DFT-HSE06 gives Zn2GeO4 [Cmmm] a formation enthalpy of -1.56 eV/atom. DFT-HSE06 predicts that Hf5In [P4/mmm, #123] (remark: doubtful: it includes the strain energy of another functional's geometry) has a formation enthalpy of 0.02 eV/atom. DFT (LDA) predicts that HfPtZnCu [I-4m2] (remark: doubtful: it includes the strain energy of another functional's geometry) has a formation enthalpy of -0.51 eV/atom. SCAN+rVV10 gives Cu3Ni [Pm-3m, #221] a formation enthalpy of 0.03 eV/atom. vdW-DF2 gives Cu2Si [Immm, #71] (remark: doubtful: it relaxed to a cell whose proportions differ from the given one's by over 8%) a formation enthalpy of 0.23 eV/atom. SevenNet-0 (machine-learned potential) predicts that Ta2Ni4Al5Ge [I4/mmm] has a formation enthalpy of -0.49 eV/atom. r2SCAN+D3(BJ) predicts that cadmium indium selenide [I422, #97] has a formation enthalpy of -0.49 eV/atom. DFT-r2SCAN gives B2Nb4SeSn [P-6m2, #187] a formation enthalpy of -0.67 eV/atom. DFT (LDA) predicts that orthorhombic ZnGeN2 [Pna21] (remark: doubtful: it includes the strain energy of another functional's geometry) has a formation enthalpy of -0.57 eV/atom. DFT-r2SCAN gives BrCl5LuNa3 [P1, #1] a formation enthalpy of -2.24 eV/atom. MS0 predicts that Al3Ru4Ti [P4/mmm, #123] has a formation enthalpy of -0.83 eV/atom. r2SCAN+rVV10 predicts that O2SrTl2 [R-3m, #166] has a formation enthalpy of -1.68 eV/atom. DFT-r2SCAN predicts that InPt2Y2 [Immm, #71] has a formation enthalpy of -1.15 eV/atom. Measurements on AgBiS2 (phase not stated) find a formation enthalpy of -118.6 kJ/mol (298 K, EMF). DFT-HSE06 gives silver bismuth sulfide [P-4m2, #115] a formation enthalpy of -0.15 eV/atom. DFT-HSE06 gives CrMo2Si [Ama2, #40] a formation enthalpy of -0.02 eV/atom. DFT-r2SCAN gives Mg2Zn4Sb3As [Cm] (remark: doubtful: it includes the strain energy of another functional's geometry) a formation enthalpy of -0.23 eV/atom. DFT-HSE06 gives TaNb2Ru [F-43m] (remark: doubtful: it includes the strain energy of another functional's geometry) a formation enthalpy of -0.32 eV/atom. DFT-r2SCAN predicts that Ag2LiSb [P63/mmc] has a formation enthalpy of -0.19 eV/atom. r2SCAN+D3(BJ)-ATM gives AlW [Fd-3m, #227] a formation enthalpy of -0.07 eV/atom. DFT-PBEsol gives AlGa2N2P [Imm2, #44] a formation enthalpy of -0.52 eV/atom. BLYP+D3(BJ) gives AuNa3O [Pm-3m, #221] a formation enthalpy of -1.20 eV/atom. DFT-PBEsol predicts that AlGa5Mn4Ru2 [I4mm, #107] (remark: not the ground state; doubtful: it relaxed to a cell whose proportions differ from the given one's by over 8%) has a formation enthalpy of -0.19 eV/atom. DFT-r2SCAN predicts that Ga3AlNSb3 [Pmm2] has a formation enthalpy of 0.03 eV/atom. PET-OMat-S+D3(BJ) (machine-learned potential) predicts that CdHg3SeTe3 [Amm2, #38] has a formation enthalpy of -0.17 eV/atom.